Simulation summary

According to r2SCAN+rVV10 shifted to the HSE06 gap, CoGd₇I₁₂ [P1, triclinic] has a static index of refraction (electronic only) of 2.84, an electronic contribution to the dielectric constant of 8.04, a real refractive index (589 nm) of 2.45, a birefringence Δn at long wavelengths of 0.276, an optical birefringence at 589 nm of 0.120 and a direct absorption onset at α = 1 μm⁻¹ of 0.51 eV.